Computed values

1. amorphous InGaZnO4 of low density (5.24 g/cm³), In atom (bonded to 5 O; 2.60 Å from the defect) at interstitial H (charge -1; as a hydroxyl; nearest metals Ga at 2.5 Å, In at 2.6 Å, In at 2.9 Å, Ga at 2.9 Å and In at 3.0 Å): r2SCAN (remark: not checked against measurements; a learned potential made the glass; metals trap two of the electrons, and in HSE06 such forms are almost never as stable as charge +1; includes a lasting rearrangement of the glass; without the cell's charged background, about 0.2 eV higher per unit of positive charge; with the core hole its sign may differ) In 1s binding energy shift without final-state effects, relative to the In average in the defect-free film 0.43 eV, In 1s binding energy shift without final-state effects, relative to the same atom in the absence of the defect 0.15 eV